First-principles data

harmonic transition-state theory on r²SCAN+rVV10//rev-vdW-DF2 predicts that the Rh(211) surface step HCOOH(a) → HCOO(a) + H(a) (1.7 MeCp/nm² preadsorbed) (A = 1.78 nm²) (remark: the same calculation in rev-vdW-DF2 missed its lab check on clean surfaces' barriers; the layer has a lower arrangement that the search missed; any barrier to entering the layer is left out; the slab's lower magnetic state isn't used) has a log10 of the reaction probability per collision from the gas (300 °C, if the layer doesn't block it) of 0.0. harmonic transition-state theory on optB88-vdW//rev-vdW-DF2 predicts that the decomposition of (CH₃)₂NNH₂* to CH₃N(CH₂)NH₂* + H* over Mo(110) in the presence of coadsorbed cyclopentadienyl (Cp) at 2.3 nm⁻² (A = 1.75 nm²) (remark: the same calculation in rev-vdW-DF2 missed its lab check on clean surfaces' barriers; any barrier to entering the layer is left out; may be too fast, as any rise to the separated fragments isn't counted) has a log10 of the reaction probability per collision from the gas (300 °C, if the layer doesn't block it) of -0.1. harmonic transition-state theory on rev-vdW-DF2 predicts that NH₃(a) → NH₂(a) + H(a) on Ru(101̄5) precovered with 1.2 2,4-dimethylpentadienyl/nm² (1.69 nm² cell, dmpd: 2,4-dimethylpentadienyl) (remark: this method missed its lab check on clean surfaces' barriers; any barrier to entering the layer is left out) has a log10 of the reaction probability per collision from the gas (300 °C, if the layer doesn't block it) of -0.1. harmonic transition-state theory on optB88-vdW//rev-vdW-DF2 gives the surface reaction IrCl(CO)₃_ads → IrCl(CO)₂_ads + CO_ads on Ir(111) with an Al precoverage of 11.6 × 10¹⁴ atoms/cm² (A = 1.03 nm²) (remark: the same calculation in rev-vdW-DF2 missed its lab check on clean surfaces' barriers; the search may have missed a lower arrangement of the layer; the path may rise further; only an estimate, as no saddle converged; may be too fast, as any rise to the separated fragments isn't counted; further bonds break past the saddle) a log10 of the reaction probability per collision from the gas (300 °C) of -5.1.